| Compound | Symmetry | Functional | Calculated band gap [eV] |
|---|---|---|---|
| V8N | P4_2/mnm | GAM | 0.0 |
| ZnCdAs2O7 | P1 | r2SCAN0 | 5.0 |
| ordered W0.5Mo0.5O3 | Pm | HSE06 hybrid DFT | 2.7 |
| Sr2Ca2Pt2Pd | R3m | HSE06 hybrid DFT | 0.0 |